1. aluminium nitride, Na_Al, charge -1, spin 1/2, about Cs symmetry, nucleus: Al with 4 N at 1.81 to 1.91 Å, 5.12 Å from the atom with the most spin, mean of 2 alike: hybrid DFT (HSE06) quadrupole coupling eQVzz/h of ²⁷Al -7.28 MHz, field-gradient asymmetry η 0.23, net spin on the atom (in its Voronoi cell) 0.000 electrons
2. corundum (aluminum(III) oxide), Si_Al–C_O complex, charge +2, spin 1/2, about C1 symmetry, nucleus: Al with 5 O at 1.84 to 1.98 Å and 1 C at 2.09 Å, 2.09 Å from the atom with the most spin: r2SCAN on HSE06 geometries quadrupole coupling eQVzz/h of ²⁷Al -3.45 MHz, net spin on the atom (in its Voronoi cell) 0.025 electrons